DFT results

Within PW91, zinc-blende GaP [F-43m, #216] is found to have a harmonic average of the effective mass of holes over crystal directions of 0.210 mₑ. When GaP (F-43m) is measured, the hole mass is 0.5 m_e (298 K).

Within DFT (PBE), C15 TaV₂ [Fd-3m, #227] (at 2 GPa) is found to have an average DOS within approximately ±0.2 eV of the Fermi level of 1.357 states/eV per atom.